## perovskite SrTiO3 with 2 Sr replaced by La and 2 Ti by Sc in a supercell of 8 formula units, single quasirandom atomic arrangement, relaxed to σij = 0
HSE06 on r2SCAN+rVV10 geometries results
remark: not checked against measurements
energy relative to 0.75 perovskite SrTiO3 + 0.25 perovskite LaScO3: 58.4 meV per formula unit